{"compound": "corundum (Al2O3)", "system": "defect pair of substitutional La on the Al site and interstitial H (La_Al–H_i), charge 0, spin 1/2, about C1 symmetry, nucleus: O with 3 Al at 1.82 to 1.94 Å, 1 H at 1.97 Å and 1 La at 2.15 Å, 1.97 Å from the atom with the most spin", "method": "DD-PBE0 on HSE06 geometries", "remark": "this charge is never the stable one", "¹⁷O A_iso [MHz]": -51.8, "anisotropic part b of the ¹⁷O hyperfine interaction (A∥ = a_iso + 2b) [MHz]": -8.60, "nuclear quadrupole coupling constant of ¹⁷O [MHz]": 3.79, "net unpaired spin inside the atomic Voronoi polyhedron [electrons]": 0.048}
{"compound": "HfO2", "space_group": "Pca21", "system": "Al on Hf's site next to Y on Hf's site, charge -1, spin 1/2, about C1 symmetry, nucleus: O with 1 Al at 1.90 Å, 1 Hf at 2.29 Å and 1 Y at 2.56 Å, with the most spin", "method": "r2SCAN on HSE06 geometries", "remark": "this charge is never the stable one; the electron may be partly the host's own; in a test radical the isotropic part was over 25% off the all-electron value", "¹⁷O A_iso [MHz]": -88.6, "anisotropic part b of the ¹⁷O hyperfine interaction (A∥ = a_iso + 2b) [MHz]": -101}
{"compound": "beta-Ga2O3", "system": "substitutional As on the Ga site (AsGa), charge +1, spin 1/2, on the Ga site with 4 O at a mean 1.84 Å, about Cs symmetry, nucleus: O with 1 As at 1.80 Å and 2 Ga at 1.96 Å, 1.8 Å from the atom with the most spin", "method": "PBEsol on HSE06 geometries", "remark": "this charge is never the stable one", "¹⁷O A_iso [MHz]": -139, "anisotropic part b of the ¹⁷O hyperfine interaction (A∥ = a_iso + 2b) [MHz]": -28.8, "net unpaired spin inside the atomic Voronoi polyhedron [electrons]": 0.174}
{"compound": "rutile TiO2", "system": "substitutional Cr on the Ti site (CrTi), charge -1, spin 3/2, about D2h symmetry, nucleus: O with 2 Ti at 1.91 Å and 1 Cr at 1.99 Å, 1.99 Å from the atom with the most spin, mean of 2 alike", "method": "DFT-HSE06", "¹⁷O A_iso [MHz]": 4.09, "anisotropic part b of the ¹⁷O hyperfine interaction (A∥ = a_iso + 2b) [MHz]": 0.42, "nuclear quadrupole coupling constant of ¹⁷O [MHz]": -2.19, "asymmetry parameter η": 0.74, "net unpaired spin inside the atomic Voronoi polyhedron [electrons]": 0.011, "site-projected net spin of s character (PAW sphere) [electrons]": -0.002}
{"compound": "zircon-type ZrSiO4", "system": "defect pair of a missing O atom and a missing O atom (VO–VO), charge -1, spin 1/2, about C2 symmetry, nucleus: O with 1 Si at 1.62 Å and 2 Zr at 2.13 to 2.26 Å, 3.96 Å from the atom with the most spin, mean of 2 alike", "method": "DFT-HSE06", "remark": "this charge is never the stable one", "¹⁷O A_iso [MHz]": -6.38, "anisotropic part b of the ¹⁷O hyperfine interaction (A∥ = a_iso + 2b) [MHz]": -1.04, "net unpaired spin inside the atomic Voronoi polyhedron [electrons]": 0.016, "site-projected net spin of s character (PAW sphere) [electrons]": 0.001, "spin-up minus spin-down p occupation in the atom's PAW sphere [electrons]": 0.004}
{"compound": "ordered Hf0.5Zr0.5O2", "space_group": "Pc", "system": "substitutional Ta on the Hf site (TaHf), polar orthorhombic phase, Hf and Zr in alternate (001) planes, charge -1, spin 1, about C1 symmetry, nucleus: O with 2 Zr at 2.12 to 2.25 Å, 1 Hf at 2.16 Å and 1 Ta at 2.17 Å, 2.17 Å from the atom with the most spin", "method": "PBEsol on HSE06 geometries", "¹⁷O A_iso [MHz]": 0.61, "anisotropic part b of the ¹⁷O hyperfine interaction (A∥ = a_iso + 2b) [MHz]": 2.04, "nuclear quadrupole coupling constant of ¹⁷O [MHz]": -1.77, "net unpaired spin inside the atomic Voronoi polyhedron [electrons]": 0.076}
{"compound": "monoclinic ZrO2", "space_group": "P2_1/c", "system": "defect pair of substitutional Sr on the Zr site and substitutional Ta on the Zr site (SrZr–TaZr), charge -2, spin 1/2, about C1 symmetry, nucleus: O with 3 Zr at 2.07 to 2.36 Å and 1 Ta at 2.27 Å, 2.27 Å from the atom with the most spin", "method": "DFT-HSE06", "¹⁷O A_iso [MHz]": -0.21, "anisotropic part b of the ¹⁷O hyperfine interaction (A∥ = a_iso + 2b) [MHz]": -3.39, "net unpaired spin inside the atomic Voronoi polyhedron [electrons]": 0.036, "spin-up minus spin-down p occupation in the atom's PAW sphere [electrons]": 0.005}
{"compound": "zircon-type HfSiO4", "system": "defect pair of substitutional B on the Si site and substitutional Ti on the Hf site (BSi–TiHf), charge 0, spin 1/2, about Cs symmetry, nucleus: O with 1 Si at 1.64 Å, 1 Ti at 2.02 Å and 1 Hf at 2.31 Å, 2.84 Å from the atom with the most spin, mean of 2 alike", "method": "r2SCAN on HSE06 geometries", "remark": "a lower, rearranged state exists; in a test radical the isotropic part was over 25% off the all-electron value", "¹⁷O A_iso [MHz]": -4.69, "anisotropic part b of the ¹⁷O hyperfine interaction (A∥ = a_iso + 2b) [MHz]": -3.70}
{"compound": "O1 Zn1", "system": "defect pair of substitutional Cu on the Zn site and substitutional Mg on the Zn site (CuZn–MgZn), charge 0, spin 1/2, about C1 symmetry, nucleus: O with 1 Mg at 1.95 Å, 1 Cu at 1.97 Å and 2 Zn at 1.97 to 1.98 Å, 1.97 Å from the atom with the most spin", "method": "r2SCAN on HSE06 geometries", "remark": "in a test radical the isotropic part was over 25% off the all-electron value", "¹⁷O A_iso [MHz]": -13.7, "anisotropic part b of the ¹⁷O hyperfine interaction (A∥ = a_iso + 2b) [MHz]": -9.32}
{"compound": "α-quartz SiO2", "space_group": "P3221", "system": "Zr on Si's site next to interstitial Li, charge 0, spin 1/2, about C2 symmetry, nucleus: O with 2 Si at 1.62 Å, 3.51 Å from the atom with the most spin, mean of 2 alike", "method": "DFT-HSE06", "¹⁷O A_iso [MHz]": -1.66, "anisotropic part b of the ¹⁷O hyperfine interaction (A∥ = a_iso + 2b) [MHz]": -0.42, "nuclear quadrupole coupling constant of ¹⁷O [MHz]": -5.46, "asymmetry parameter η": 0.12, "net unpaired spin inside the atomic Voronoi polyhedron [electrons]": 0.006, "spin-up minus spin-down p occupation in the atom's PAW sphere [electrons]": 0.001}
{"compound": "rutile GeO2", "space_group": "P42/mnm", "system": "Zn on Ge's site, charge 0, spin 1, about Cs symmetry, nucleus: O with 2 Ge at 1.83 Å and 1 Zn at 1.98 Å, 2.81 Å from the atom with the most spin, mean of 2 alike", "method": "r2SCAN on HSE06 geometries", "remark": "in a test radical the isotropic part was over 25% off the all-electron value", "¹⁷O A_iso [MHz]": -0.27, "anisotropic part b of the ¹⁷O hyperfine interaction (A∥ = a_iso + 2b) [MHz]": 1.30}